First-principles data

Pt3NbSi in P4/nmm | r2SCAN | density 14.95 g/cm³ | energy above competing phases 32 meV/atom | cohesive energy 6.38 eV/atom | states at Fermi level 0.36 per eV per atom
Pd5Co3 in P4/nmm | r2SCAN | density 10.84 g/cm³ | energy above competing phases 10 meV/atom | cohesive energy 4.35 eV/atom | states at Fermi level 0.77 per eV per atom
LiGa(CO3)2·10H2O in P-1 | r2SCAN+rVV10 | density 2.14 g/cm³ | energy above competing phases 17 meV/atom | cohesive energy 4.05 eV/atom
BeTh2Si in Amm2 | r2SCAN | density 9.04 g/cm³ | energy above competing phases 107 meV/atom | cohesive energy 5.50 eV/atom | states at Fermi level 0.74 per eV per atom
Bi4RhCo3 in P-3m1 | r2SCAN | density 11.35 g/cm³ | energy above competing phases 241 meV/atom | cohesive energy 3.44 eV/atom | states at Fermi level 0.56 per eV per atom
NbCa3O5 in P-1 | r2SCAN | density 3.89 g/cm³ | energy above competing phases 134 meV/atom | cohesive energy 6.03 eV/atom
TaYN in P4/nmm | r2SCAN | density 9.92 g/cm³ | energy above competing phases 23 meV/atom | cohesive energy 6.91 eV/atom | states at Fermi level 0.47 per eV per atom
CoLa2SrO6 in C2/m | r2SCAN+U | density 6.01 g/cm³ | energy above competing phases 136 meV/atom | states at Fermi level 0.04 per eV per atom
In3Fe5O12 in P-31m | r2SCAN+U | density 5.87 g/cm³ | energy above competing phases 35 meV/atom
Zr2Ge3 in Pmma | r2SCAN | density 7.20 g/cm³ | energy above competing phases 6 meV/atom | cohesive energy 5.32 eV/atom | states at Fermi level 0.24 per eV per atom
MnCo3F12 in C2/c | HSE06 | density 3.70 g/cm³
Mn3FeTiN4 in Cmm2 | r2SCAN | density 5.17 g/cm³ | energy above competing phases 283 meV/atom | cohesive energy 4.79 eV/atom
AlBeBON2 in R3m | r2SCAN | density 3.55 g/cm³ | energy above competing phases 267 meV/atom | cohesive energy 6.06 eV/atom
ScBiO4 in P2/c | r2SCAN | density 6.97 g/cm³ | cohesive energy 5.06 eV/atom
Au5MoP4 in P-1 | r2SCAN+rVV10 | density 11.71 g/cm³ | energy above competing phases 66 meV/atom | cohesive energy 4.08 eV/atom | states at Fermi level 0.23 per eV per atom
Ni3CoScAs4 in P6_3/mmc | r2SCAN+rVV10 | density 7.07 g/cm³ | energy above competing phases 306 meV/atom | cohesive energy 4.30 eV/atom | states at Fermi level 0.56 per eV per atom
UNiO4 in I4_1md | r2SCAN+U | density 7.79 g/cm³ | energy above competing phases 27 meV/atom
NaMn2PtAs in P4/nmm | r2SCAN | density 7.43 g/cm³ | energy above competing phases 79 meV/atom | cohesive energy 3.85 eV/atom | states at Fermi level 0.40 per eV per atom
technetium mononitride in Pm-3m | r2SCAN | density 8.59 g/cm³ | energy above competing phases 57 meV/atom | cohesive energy 5.63 eV/atom | states at Fermi level 0.69 per eV per atom
CmOI in P4/nmm | r2SCAN+rVV10 | density 8.77 g/cm³ | cohesive energy 5.69 eV/atom
WAl2N4 in Cmmm | r2SCAN | density 6.59 g/cm³ | energy above competing phases 327 meV/atom | cohesive energy 5.71 eV/atom | states at Fermi level 0.11 per eV per atom
In5BiSe in P1 | r2SCAN+rVV10 | density 7.13 g/cm³ | energy above competing phases 43 meV/atom | cohesive energy 2.80 eV/atom | states at Fermi level 0.29 per eV per atom
WVCoN4 in P2/m | r2SCAN | density 7.97 g/cm³ | cohesive energy 5.45 eV/atom | states at Fermi level 0.212 per eV per atom
RuCu2Te3 in C2/m | r2SCAN+rVV10 | density 7.74 g/cm³ | energy above competing phases 172 meV/atom | cohesive energy 3.81 eV/atom | states at Fermi level 0.37 per eV per atom